First-principles data

Task: estimate the HSE06 on r2SCAN geometries result for a recoiling O atom in SiO2 (α-quartz structure, bonded to 2 Si, 180-atom cell at 0 K, kicked along [-0.02 0.02 0.01 -1], 43° from pointing at a bonded neighbour, on a line that passes 1.1 Å from the Si atom 1.2 Å ahead, one trajectory after a recoil of 22.6 eV) (remark: not checked against measurements).
Answer: total formation energy of the relaxed residual defects 9.70 eV

Task: estimate the HSE06 on r2SCAN geometries result for an O atom (bonded to 1 In and 2 Ga; 2.97 Å from the defect) at an O vacancy (charge 0; the missing O was bonded to 1 Ga and 2 Zn; nearest metals Ga at 1.6 Å, Zn at 1.7 Å, Zn at 2.1 Å, Zn at 2.9 Å and Ga at 3.0 Å) in reduced-density amorphous InGaZnO4 (ρ = 5.24 g cm⁻³) (remark: such values missed their lab check; a learned potential made the glass; includes a lasting rearrangement of the glass).
Answer: nuclear quadrupole coupling constant C_Q of ¹⁷O 6.07 MHz

Task: estimate the r2SCAN+rVV10 result for O adsorbed on the clean a-HfO2 surface (coverage 0.84 per nm²) (remark: one small patch, and a learned potential made the glass).
Answer: energy cost of deforming the surface to its adsorbed geometry 0.93 eV, interaction energy (E_int) of the distorted fragments, adsorbate and surface -3.78 eV, ΔE_c,nl on adsorption (nonlocal dispersion term) -0.12 eV, ΔE_ZPE on adsorption 0.08 eV and maximum harmonic frequency of the adsorbate 893 cm^-1

Task: estimate the harmonic transition-state theory on rev-vdW-DF2 result for the reaction CCCC* → CCC* + C* on Ru(10-15) (remark: this method missed its lab check on barriers).
Answer: log10 k_fwd (s⁻¹) at 200 °C 2.2, log10 k_fwd (s⁻¹) at 300 °C 4.2, log10 k_fwd (s⁻¹) at 400 °C 5.6 and log10(k_rev/s⁻¹) at 300 °C, per site at unit coverages 3.2

Q: What does r2SCAN+rVV10 give for Mo_1 on Au(100) (remark: this method missed its lab check on barriers; the adatom is metastable, as it's lower once it enters or rearranges the surface; functionals disagree on its spin)?
A: The minimum activation energy for surface diffusion by hopping is 0.752 eV and the exchange-mechanism migration barrier of the adatom at the surface is 0.228 eV.

Task: estimate the rev-vdW-DF2//r2SCAN+rVV10 result for the reaction Mo(MeCp)(CO)2(NO) → Mo(MeCp)(CO)(NO)* + CO (Mo(MeCp)(CO)2(NO) = dicarbonyl(methylcyclopentadienyl)(nitrosyl)molybdenum) on hydroxylated monoclinic ZrO2 (-111) surface with a bridging OH density of 4.5 nm⁻² (1.33 nm² cell) (remark: not checked against measurements).
Answer: energy of the adsorbed products relative to the separated reactants -0.08 eV, overall reaction energy, separated reactants to separated products 0.10 eV and desorption energy of the gaseous by-product 0.18 eV

Task: estimate the harmonic transition-state theory on r2SCAN+rVV10//rev-vdW-DF2 result for the dissociation of adsorbed CH3CO into adsorbed CH3C and O on Pt(111) (remark: the same calculation in rev-vdW-DF2 missed its lab check on barriers).
Answer: log10 k_fwd (s⁻¹) at 200 °C -9.1, log10 k_fwd (s⁻¹) at 300 °C -5.3, log10 k_fwd (s⁻¹) at 400 °C -2.7 and log10(k_rev/s⁻¹) at 300 °C, per site at unit coverages -3.5

Task: estimate the rev-vdW-DF2 result for an ordered monolayer of the phosphonic acid C4H11O3P (R-PO(OH)2 → RPO3H* + H*, R = butyl, H* on a surface anion) on bare wurtzite ZnO(10-10) (3.98 molecules per nm², 2 per cell) (remark: this kind of calculation missed its lab check; such changes were mostly too negative; a proton has passed between the heads, so the equation gives their average form).
Answer: work function shift ΔΦ on coating (vacuum-level step, excluding band bending) -0.30 eV

Q: What does r2SCAN molecular dynamics give for the recoil ejection of F from the surface of fluorinated α-Al2O3(0001), with 15.3 bridging F per nm² (kick along the outward normal to the F atom, which has 2 F-Al bonds to the surface and is outermost, 1.37 nm² cell at 0 K, one trajectory after a recoil of 9.357 eV)?
A: The peak retarding force on the recoiling fluorine atom is 4.12 eV/Å, the outward normal displacement of F at peak force is 0.80 Å, the polar emission angle as the F comes clear of the surface is 22 °, the lateral translational energy of F upon detachment from the surface is 0.17 eV, the lattice kinetic energy as the departing F atom clears the slab is 0.36 eV and the greatest atomic displacement in the substrate at the instant the recoiling F escapes is 0.25 Å.

Task: estimate the optB88-vdW//rev-vdW-DF2 result for the reaction IrH(PF3)* → IrH* + PF3* on Ir(111) (remark: this method puts whole depositions too far uphill).
Answer: energy of reaction with all species adsorbed separately 0.04 eV

Task: estimate the transition-state theory on r2SCAN+rVV10 result for the reaction Ru(EtCp)2 → Ru(EtCp)* + EtCp* (Ru(EtCp)2 = bis(ethylcyclopentadienyl)ruthenium) at a full inhibitor layer of 1-hexyne (bound by BuCCH → C6H9* + ½ H2; 6.1 per nm²) on bare Cu(111) (1.48 nm² cell, gas at 10 Pa) (remark: not checked against measurements; a structure isn't fully relaxed; a surface atom is drawn up, over an unknown barrier; from a constrained structure, not a true saddle; its electronic state is in doubt; the final products' energy is unknown; with estimated vibrations).
Answer: log10 of the site-normalised net rate (s⁻¹) at 150 °C, parallel reactions not considered -68.7, log10 of the site-normalised net rate (s⁻¹) at 250 °C, parallel reactions not considered -55.7 and log10 of the site-normalised net rate (s⁻¹) at 350 °C, parallel reactions not considered -46.8

Task: estimate the rev-vdW-DF2 result for cyclo[CH2CH2CH2CHCH]* + * → cyclo[CH2CH2CHCHCH]* + H* over Mo(321) (remark: this method missed its lab check).
Answer: forward activation barrier from the adsorbed reactant 0.24 eV and E_TS − E(gas-phase reactant) -1.65 eV

Task: estimate the r2SCAN+rVV10 result for the reaction hexyne → C6H9* + H* (by C-H scission, with the H going to the surface's N; hexyne = 3-hexyne) on TiN (100), bare (1.16 nm² cell) (remark: this method missed its lab check on barriers).
Answer: transition-state energy relative to the adsorbed state 1.26 eV and TS energy relative to separated reactants 0.12 eV

Q: What does RPBE//r2SCAN+rVV10 give for the etch step (*Si)2SiF2 + HF(g) → (*Si)SiF3 + *SiH (HF breaking the Si-Si back bond; once the site has reacted with 1 HF) on Si(111) capped by a monolayer of H, one on each topmost Si (1.15 nm² cell) (remark: r2SCAN+rVV10 missed its lab check on barriers)?
A: The intrinsic barrier from the adsorbed state is 1.46 eV, the TS energy relative to separated reactants is 1.39 eV and the activation barrier in the reverse direction is 2.11 eV.